ωB97M-V//r2SCAN+rVV10 predicts that atomic fluorine on clean a-Al2O3 (at an adsorbate coverage of 0.90 per square nanometre) (remark: not checked against measurements; one small patch, and a learned potential made the glass; a bond of the surface opens) has an adsorption energy (negative if bound) of -2.87 eV and an adsorption energy (against half a free F2 molecule) of -2.06 eV. optB88-vdW//rev-vdW-DF2 predicts that SiCl2 on the silicon-terminated (021) surface of C49-phase TiSi2 (lattice parameters a < c < b) (remark: the same calculation in rev-vdW-DF2 missed its lab check) has an adsorption energy (negative if bound) of -2.08 eV and a formation energy (against HCl(g), SiH4(g) and H2(g)) of -2.33 eV. r2SCAN+rVV10 gives (2,4-dimethylpentadienyl)(ethylcyclopentadienyl)ruthenium adsorbed on bare θ-TaN(0001), ending in Ta (associative (non-dissociative) adsorption at 1.12 nm⁻²) (remark: this method missed its lab check; the program warned about an electronic state; partly dissociated, with a bond stretched by over 18%; the surface is metastable, as it has a lower form; at best metastable, as a reacted form is lower in r2SCAN+rVV10) an adsorption energy (negative if bound) of -5.54 eV. vdW-DF2 gives RuCpEt(CO)2 adsorbed on bare Co(0001) (associative (non-dissociative) adsorption at 0.68 nm⁻²) (remark: the same calculation in r2SCAN+rVV10 missed its lab check) an adsorption energy (negative if bound) of -0.51 eV. RPBE-D3//r2SCAN+rVV10 gives atomic F adsorbed on GaAs(100)-(2×2), ending in As dimers with one H each (at an adsorbate coverage of 0.78 per square nanometre) (remark: not checked against measurements; a self-trapped state could be lower; the gap nearly closes, so it's sensitive to the cell and method) an adsorption energy (negative if bound) of -3.17 eV and an adsorption energy (against half a free F2 molecule) of -2.19 eV. rev-vdW-DF2 predicts that SiH2(NHtBu)2 adsorbed on Ru(0001), with a full layer of H in fcc hollows (coverage 0.63 per nm², intact) (remark: not checked against measurements; at best metastable, as a reacted form is lower in r2SCAN+rVV10) has an adsorption energy (negative if bound) of -0.64 eV. ωB97M-V//r2SCAN+rVV10 gives adsorption system of HfF4 on hydroxylated HfO2(-111) (monoclinic phase), 2.3 terminal and 2.3 bridging OH nm^-2 (associative (non-dissociative) adsorption at 0.76 nm⁻²) (remark: not checked against measurements) an adsorption energy (negative if bound) of -3.60 eV. rev-vdW-DF2 predicts that adsorbed SiCl3OC(CH3)(CHC(CH3)(O)) on CoSi(100) with Co/Si termination (remark: this method missed its lab check; a lower, chelated state may have been missed) has an adsorption energy (negative if bound) of -2.15 eV and a formation energy (against CH4(g), H2O(g), SiH4(g), HCl(g) and H2(g)) of 0.36 eV. optB88-vdW//rev-vdW-DF2 gives adsorbed Al(CH3)Cl2 on Al/Ni-terminated NiAl(110) (remark: the same calculation in rev-vdW-DF2 missed its lab check) an adsorption energy (negative if bound) of -1.58 eV and a formation energy (against Al(s), CH4(g), HCl(g) and H2(g)) of -3.37 eV. RPBE-D3//r2SCAN+rVV10 gives atomic N adsorbed on a free monolayer of MoS2, with one top S in 16 missing (at an adsorbate coverage of 0.72 per square nanometre) (remark: not checked against measurements) an adsorption energy (negative if bound) of -5.81 eV and an adsorption energy (against half a free N2 molecule) of -0.75 eV. optB88-vdW//rev-vdW-DF2 gives MoOBr4* on tetragonal MoSi2(110) (Mo/Si termination) (remark: the same calculation in rev-vdW-DF2 missed its lab check) an adsorption energy (negative if bound) of -5.52 eV and a formation energy (against Mo(s), HBr(g), H2O(g) and H2(g)) of -6.93 eV. rev-vdW-DF2//r2SCAN+rVV10 gives SiH3(NMe2) adsorbed on bare rutile TiO2(110) (associative (non-dissociative) adsorption at 0.87 nm⁻²) (remark: not checked against measurements; depends on the slab's thickness; at best metastable, as a reacted form is lower in r2SCAN+rVV10) an adsorption energy (negative if bound) of -0.99 eV. r2SCAN+rVV10 gives atomic Br adsorbed on Ir(111), with a quarter layer of O in fcc hollows (2×2) (at an adsorbate coverage of 0.98 per square nanometre) (remark: not checked against measurements) an adsorption energy (negative if bound) of -2.80 eV and an adsorption energy (against half a free Br2 molecule) of -1.63 eV. RPA@PBEsol//r2SCAN+rVV10 gives TiCl4 adsorbed on freestanding graphene (associative (non-dissociative) adsorption at 0.77 nm⁻²) (remark: not checked against measurements) an adsorption energy (negative if bound) of -0.42 eV. r2SCAN+rVV10 gives GaMe3 adsorbed on amorphous SiO2 with 4.1 Si-CH3 per nm² (associative (non-dissociative) adsorption at 0.69 nm⁻²) (remark: not checked against measurements; one small patch, and a learned potential made the glass; at best metastable, as a reacted form is lower in r2SCAN+rVV10) an adsorption energy (negative if bound) of -0.60 eV. RPBE//rev-vdW-DF2 predicts that Ni(PF3)4 adsorbed on the (111) face of NiSi terminated by both nickel and silicon and already bearing 2.6 silicon adatoms per square nanometer (periodic surface cell of 1.54 square nanometres) (remark: the same calculation in rev-vdW-DF2 missed its lab check on clean surfaces) has an adsorption energy (negative if bound) of 0.28 eV and a change in adsorption energy from the clean surface (positive if weaker) of 0.02 eV. RPA+rSE@PBEsol//r2SCAN+rVV10 predicts that NH3 on 4H-SiC(0001) terminated by one OH group per surface Si atom (associative (non-dissociative) adsorption at 1.02 nm⁻²) (remark: not checked against measurements; an idealized termination) has an adsorption energy (negative if bound) of -0.42 eV. RPBE predicts that NH2 adsorbed on bare W(110) (coverage 0.88 per nm², intact) (remark: the same calculation in r2SCAN+rVV10 missed its lab check; at best metastable, as a reacted form is lower in r2SCAN+rVV10) has an adsorption energy (negative if bound) of -3.35 eV. optB88-vdW//rev-vdW-DF2 gives the MoO2F2/Mo(110) adsorption system (remark: the same calculation in rev-vdW-DF2 missed its lab check) an adsorption energy (negative if bound) of -4.08 eV and a formation energy (against Mo(s), HF(g), H2O(g) and H2(g)) of -4.87 eV. rev-vdW-DF2 predicts that HNMe2 adsorbed on bare CoSi2(111), ending in a Si-Co-Si trilayer (coverage 0.91 per nm², intact) (remark: not checked against measurements) has an adsorption energy (negative if bound) of -1.32 eV. r2SCAN+rVV10 predicts that GaEt3 adsorbed on Si(100)-(2×1), with one Cl on each dimer atom (associative (non-dissociative) adsorption at 0.85 nm⁻²) (remark: not checked against measurements; at best metastable, as a reacted form is lower in r2SCAN+rVV10) has an adsorption energy (negative if bound) of -0.54 eV. HSE06-D3//r2SCAN+rVV10 gives atomic Br adsorbed on hydroxylated monoclinic ZrO2(-111), with 4.5 bridging OH per nm² (at an adsorbate coverage of 0.75 per square nanometre) (remark: not checked against measurements) an adsorption energy (negative if bound) of -1.15 eV and an adsorption energy (against half a free Br2 molecule) of 0.00 eV. rev-vdW-DF2//r2SCAN+rVV10 gives NH3 on clean Ge(111)-(2×2) with adatoms and rest atoms (associative (non-dissociative) adsorption at 0.60 nm⁻²) (remark: the same calculation in r2SCAN+rVV10 missed its lab check; a bond of the surface opens) an adsorption energy (negative if bound) of -0.48 eV. RPBE//rev-vdW-DF2 gives SiH4* on Si-terminated Mo3Si(110) (remark: the same calculation in rev-vdW-DF2 missed its lab check) an adsorption energy (negative if bound) of -0.84 eV. rev-vdW-DF2 predicts that adsorbed NH3 on N/Ti-terminated TiN(100) (remark: this method missed its lab check) has an adsorption energy (negative if bound) of -0.86 eV. rev-vdW-DF2//r2SCAN+rVV10 predicts that GaMe3 adsorbed on bare rutile SnO2(110) (associative (non-dissociative) adsorption at 0.78 nm⁻²) (remark: not checked against measurements; depends on the slab's thickness; at best metastable, as a reacted form is lower in r2SCAN+rVV10) has an adsorption energy (negative if bound) of -0.95 eV. ωB97M-V//r2SCAN+rVV10 gives Si(OEt)4 adsorbed on amorphous Si3N4 with 4.3 NH2 and 4.3 NH per nm² (associative (non-dissociative) adsorption at 0.86 nm⁻²) (remark: not checked against measurements; one small patch, and a learned potential made the glass; the surface is metastable, as it has a lower form) an adsorption energy (negative if bound) of -1.08 eV. r2SCAN+rVV10 gives SiH2I2 adsorbed on Si0.5Ge0.5(100)-(2×1), with one H on each dimer atom (coverage 0.82 per nm², intact) (remark: not checked against measurements; one random arrangement of the alloy) an adsorption energy (negative if bound) of -0.40 eV. rev-vdW-DF2 predicts that adsorbed CH3CH2CH3 on Al/Ir-terminated IrAl(110) (remark: this method missed its lab check) has an adsorption energy (negative if bound) of -0.36 eV and a formation energy (against CH4(g) and H2(g)) of 0.97 eV. rev-vdW-DF2 gives adsorbed RhH(PF3)4 on Rh(111) with preadsorbed P at 5.1 atoms/nm² (periodic surface cell of 1.57 square nanometres) (remark: this method missed its lab check on clean surfaces) an adsorption energy (negative if bound) of -0.55 eV. optB88-vdW//rev-vdW-DF2 predicts that TaBr4 adsorbed on Al-terminated Al3Ta(110) (remark: the same calculation in rev-vdW-DF2 missed its lab check) has an adsorption energy (negative if bound) of -3.37 eV and a formation energy (against Ta(s), HBr(g) and H2(g)) of -6.01 eV. ωB97M-V//r2SCAN+rVV10 predicts that HF adsorbed on bare GaSb(110) (coverage 0.63 per nm², intact) (remark: the same calculation in r2SCAN+rVV10 missed its lab check) has an adsorption energy (negative if bound) of -0.43 eV.